| compound | case | functional | remark | average ICOHP of the H-Zr bonds for added H coordinated to 2 Zr [eV] | ICOBI-derived mean bond order of H–Zr bonds formed by added H having 2 Zr in the first coordination shell |
|---|---|---|---|---|---|
| H-covered ZrN(100) at a coverage of 7.2 H atoms/nm², starting from the clean surface | 0.84 nm² surface cell | r2SCAN+rVV10 | a rebuilt layer, which a real surface needn't reach; from a provisional projection | -2.07 | 0.39 |